Computed values

compound; space group; theory; result
ScTiSbO6; P312; DFT (r2SCAN); "density ρ 5.01 g cm⁻³; signed distance to the hull of all other phases (positive above) 58 meV atom⁻¹; cohesive energy of the solid 5.88 eV atom⁻¹"
SnBi; Fm-3m; r2SCAN+rVV10; average volume per atom 30.9 Å³ per atom
Zn₆As₂Se₃; I4̄m2; hybrid DFT (HSE06); computed VBM–CBM gap 1.05 eV
copper antimony ditelluride; Cmc2₁; r2SCAN+rVV10; average volume per atom 29.4 Å³ per atom